HSE06 run on ordered Mg2.5Zn0.5N2 (space group Pmmn) finished: calculated widest gap in the density of states around EF = 2.059 eV, calculated E_gap (HOMO-LUMO) = 2.059 eV
HISS run on RhAsTe, slab model of the (001) surface, approximately 12 Å thick, with P on the outermost As sites finished: calculated direct band gap = 0.775 eV